Calculated properties

According to r²SCAN, Mo5Cr (Cmmm) has a states at the Fermi level of 0.45 per eV per atom.
According to r²SCAN, BaSr2LaIn4 (R-3m) has a states at the Fermi level of 0.68 per eV per atom.
At the r²SCAN level, cubic BaPPt (P2₁3, No. 198) shows a states at the Fermi level of 0.31 per eV per atom.
According to r²SCAN, monoclinic IrLaPdSn₂ (P2₁/m, No. 11) has a states at the Fermi level of 0.55 per eV per atom.
At the r²SCAN level, tetragonal Cu₂GaNi₆ (P4₂/mnm, No. 136) shows a states at the Fermi level of 0.86 per eV per atom.
At the r²SCAN level, trigonal C₂NNb₆ (P-3m1, No. 164) shows a states at the Fermi level of 0.34 per eV per atom.
According to r²SCAN, L12 Al₃Lu has a states at the Fermi level of 0.28 per eV per atom.
At the r²SCAN level, monoclinic Ag₄Al₃ (Cm, No. 8) shows a states at the Fermi level of 0.32 per eV per atom.
According to r²SCAN, tetragonal AgCuTi (P4/nmm, No. 129) has a states at the Fermi level of 0.31 per eV per atom.
According to r²SCAN, tetragonal BIr₂SrZn₂ (P4/mmm, No. 123) has a states at the Fermi level of 0.37 per eV per atom.
According to r²SCAN, monoclinic Au₂Mg₈Ni (C2/m, No. 12) has a states at the Fermi level of 0.35 per eV per atom.
At the r²SCAN level, orthorhombic InNi₄Si (Pmc2₁, No. 26) shows a states at the Fermi level of 0.32 per eV per atom.